Calculated properties

1. gaseous BCl2(NHtBu)⁻, doublet, anion of: (tert-butylamino)dichloroborane: ωB97X-D3(BJ) (remark: the ion is at best metastable) highest Hirshfeld spin population on one Cl atom 0.12, Hirshfeld spin population on the tert-butylamido ligand 0.16
2. reaction CFBrI(g) + e⁻ → CFBr(g) + I⁻(g): r2SCAN-D4//ωB97X-D3(BJ) (remark: not checked against measurements) thermochemical threshold energy at 0 K -1.46 eV
3. trigonal LiNbO3, B_Li: DD-RSH-CAM (remark: a less sure level) zero phonon line (hole capture at charge +1) 4.86 eV, relaxation energy (hole capture at charge +1) 1.01 eV, mean phonon energy (hole capture at charge +1) 93 meV, lower bound on the Huang Rhys factor (hole capture at charge +1) 10.9, classical barrier to nonradiative capture (hole capture at charge +1) 3.65 eV, emission peak if radiative (hole capture at charge +1) 3.85 eV
4. low-density a-InGaZnO4 (ρ = 5.24 g/cm³), O atom (bonded to 2 Ga and 1 Zn; 3.00 Å from the defect) at interstitial H (charge -1; as H on metal; nearest metals Ga at 1.6 Å, Ga at 2.5 Å, In at 2.7 Å, Ga at 3.2 Å and Ga at 3.8 Å): DFT-r2SCAN (remark: such values missed their lab check; a learned potential made the glass; usually not the lowest form at this charge) quadrupole coupling C_Q of ¹⁷O 5.35 MHz, field-gradient asymmetry η 0.50
5. wurtzite AlN with B on 8.33% of the cation sites, (0001) film at +2% biaxial strain, one quasi-random Al44B4N48 cell, single domain: DFT-r2SCAN (remark: the same calculation in r2SCAN+rVV10 missed its lab check) piezoelectric constant d33,f of a clamped film (along its normal) 5.38 pm/V
6. the gas-phase dissociative ionization e⁻ + P(OH)2 → P(OH) + OH⁺ + 2 e⁻: ωB97M-V//ωB97X-D3(BJ) (remark: not checked against measurements) thermochemical threshold energy at 0 K 17.11 eV
7. dissociation of adsorbed CO into C and O adatoms on the Si-terminated CoSi2(111) surface: harmonic transition-state theory on RPBE//rev-vdW-DF2 (remark: the surface itself rearranges; a much lower path may exist) log10 of the forward rate constant in s⁻¹ (200 °C) -14.7, log10 of the forward rate constant in s⁻¹ (300 °C) -10.0, log10 of the forward rate constant in s⁻¹ (400 °C) -6.8, log10 of the backward rate constant in s⁻¹ (300 °C, per site at unit coverages) 6.7, log10 of the reaction probability per collision from the gas (300 °C) -16.4
8. reaction producing GaFCl(OH)(H2O) plus Ga(OH)3(H2O) from Ga(OH)2(OGaF(OH)(H2O))(H2O) and HCl in aqueous medium, in pure water, 1 M undissociated molecules, continuum solvation only: LC-ωPBE-D3(BJ)/SMD//B3LYP-D4 (remark: checked against only a few measurements) Gibbs energy of reaction at 25 °C -22.0 kJ/mol
9. Cu(111) (clean surface), Cl atom (in Cl2Mo; bonded to Mo, and to Cu of the surface; one of 2 alike) of the adsorbed product of the step MoCl3* → MoCl2* + Cl* (earlier: MoCl5 dissociates at its bond to Cl, then the fragment gives Cl to the face), coverage = 1.14/nm2: PBEsol ΔSCF on r2SCAN+rVV10 geometries (remark: not checked against measurements; the product may have lower forms) core-level Cl 2p3/2 binding-energy shift (relative to Cl bonded to H in gaseous HCl, after adding the adsorbate-free surface's work function) -4.05 eV
10. θ-Al2O3 (space group C2/m), V_O–V_Al complex, charge 0, spin 1/2, on the Al site with 4 O at a mean 1.77 Å and the O site with 3 Al at a mean 1.83 Å, about Cs symmetry, nucleus: Al with 4 O at 1.73 to 1.80 Å, 3.21 Å from the atom with the most spin: PBEsol on HSE06 geometries (remark: the isotropic part lacks core polarization) isotropic ²⁷Al hyperfine coupling a -0.80 MHz, axial ²⁷Al hyperfine coupling b (A∥ = a + 2b) 0.47 MHz
11. gas-phase dissociative electron attachment e⁻ + SnMeI3 → SnMeI2⁻ + I: PBE0-D3(BJ)//ωB97X-D3(BJ) (remark: not checked against measurements) thermochemical threshold energy at 0 K -0.58 eV
12. Si, Ni_i–Zn_Si complex, spin magnetic moments of 2 and 1 μB in charge states 0 and -1, respectively: DD-r2SCAN (remark: the spin is unsure) mass-weighted displacement ΔQ between the charge states (0/-1) 1.62 amu^½ Å, largest displacement of an atom between the charge states (0/-1) 0.12 Å
13. gadolinium substituted on the hafnium site at the 180° domain wall on (010) in ferroelectric Pca2_1 HfO2, defect of charge -1 at (0, 0, 0) in paraelectric parent coordinates, one per 53 Å² of wall, tetragonal pattern unreversed, polar layers unshifted: r2SCAN+rVV10 (remark: not checked against measurements; uncorrected for its images' field, which can attract the wall) binding energy to the wall (positive if they attract) 0.066 eV, size of its energy difference between the two domains 0.001 eV
14. bare Cu2O(111), ordered monolayer of the alcohol C10H5F17O (R-OH → RO* + H*, R = 1H,1H,2H,2H-perfluorodecyl, H* on a surface anion), 1.61 molecules per nm², 1 per cell: rev-vdW-DF2 (remark: this kind of calculation missed its lab check; such tilts were far too large; a non-stoichiometric surface may be more stable; protons moved, so the layer isn't quite the equation's product; includes a rearrangement of the surface; the reference surface relaxed to a lower form) tilt of the tails from the surface normal 71 degrees
15. gas-phase reaction Nb((CH3)3CN)(N(CH3)2)3 → Nb((CH3)3CN)(N(CH3)2)2 + N(CH3)2: optB88-vdW//PBE0-D3(BJ) (remark: not checked against measurements) reaction enthalpy at 298 K 345.0 kJ/mol
16. wurtzite AlN co-doped with Zn (4.17% of cation sites) and Ta (2.08% of cation sites), σ = 0, single SQS configuration, Al45Zn2TaN48: r2SCAN+rVV10 effective coordination number of Al 4.0, mean bond length of Al 1.889 Å, effective coordination number of Zn 4.0, mean bond length of Zn 2.022 Å, effective coordination number of Ta 4.0, mean bond length of Ta 1.940 Å